compound  system  method  remark  percolation barrier for permeation through the glass, measured from the free gas [eV]  diffusion energy barrier ΔE_diff (top of the easiest pathway through the glass, with the lowest-energy site as zero) [eV]
hydrogenated amorphous silicon carbonitride (SiCN:H) with 39% H (modelled as Si36N22C28H54)  one CO2 molecule, at one cell's bottleneck, centred 2.18 Å from the nearest atom of the undisturbed glass, closest contact O to H 2.37 Å  PBE0-D3(BJ) on r2SCAN+rVV10 geometries  not checked against measurements; the glass is a bond-switching model; for the intact gas, which may also react with the glass; the top is approximate, as no saddle converged  -0.06  0.35